Computed values

With PBEsol, we obtain for orthorhombic ordered Mg0.6Zn0.2Cd0.2 (Imm2) a frequency of the lowest Γ-point optical mode (negative values denote imaginary frequencies) of 50.78 1/cm.